Within ωB97M-V//ωB97X-D3(BJ), gaseous NbH3 (name: niobium trihydride) (remark: a structure keeps a stray imaginary mode) is found to have a cation relaxation energy (E_relaxed − E_neutral geometry) of -0.36 eV and a change in anion energy upon geometry optimization from the neutral structure of -0.12 eV. TiO2 in the rutile structure with Ti partially replaced by In and W (2 and 1, respectively, in 8 formula units) (lowest arrangement found, stress-free, space group Imm2, the ideal rutile cell's axes a ≤ b) was studied in PBEsol on r2SCAN+rVV10 geometries (remark: not checked against measurements), where its a-axis Born effective charge averaged over the Ti atoms equals 5.47 e, its bb component of the Born effective charge tensor averaged over Ti sites equals 5.47 e, its mean cc component of the Born effective charge tensor of Ti equals 6.47 e, its a-axis Born effective charge averaged over the W atoms equals 6.28 e, its bb component of the Born effective charge tensor averaged over W sites equals 6.28 e and its mean cc component of the Born effective charge tensor of W equals 7.29 e. Within HSE06 on r2SCAN geometries, an O atom (bonded to 1 In, 1 Ga and 1 Zn; 3.45 Å from the defect) at interstitial H (charge -1; as H on metal; nearest metals Zn at 1.6 Å, Ga at 2.6 Å, Ga at 2.7 Å, Ga at 3.1 Å and Ga at 3.1 Å) in amorphous multicomponent oxide with In, Ga and Zn cations in a mole ratio of 2:3:1 (remark: such values missed their lab check; a learned potential made the glass; usually not the lowest form at this charge; the sign means little, as η is near 1) is found to have a ¹⁷O QCC (C_Q) of -4.78 MHz. the Σ3 [1-10] asymmetric tilt grain boundary joining the (22-1) and (001) planes in rocksalt TiC was studied in r2SCAN (remark: not checked against measurements), where its separation energy equals 3.40 J m-2. Within PBE0-D3(BJ), the gas-phase reaction CoCl2(AsH3) → CoCl2 + AsH3 (remark: this method missed its lab check) is found to have an enthalpy of bond dissociation at 298 K of 52.2 kJ mol⁻¹ and a reaction entropy at 298 K and 1 bar of 108 J/(mol K). Hg on the Ga site (Hg_Ga) in wurtzite GaN was studied in HSE06 (remark: a charge may not be stable; not checked against measurements), where its most positive thermodynamically stable charge state equals 1 e and its lower limit of the stable charge states equals -1 e. Within RPBE + transition-state theory with r2SCAN vibrations, the Al adatom on Al-terminated C2/m CuAl(11-1) (top atoms shifted to the lowest form found in the cut's own cell, cell with β = 125°) (remark: the same calculation in r2SCAN missed its lab check on pure metals' adatoms; another, rearranged cut of this plane is lower; this form of the face wouldn't be stable in equilibrium) is found to have a base-10 logarithm of the defect diffusion coefficient (cm²/s) parallel to [1-10] at 300 °C of -7.8. Intact adsorbed GaEt3 on clean Mo(110) (coverage 0.89 per nm²) was studied in r2SCAN on r2SCAN+rVV10 geometries (remark: at best metastable, as a reacted form is lower), where its post-adsorption work function φ equals 3.82 eV.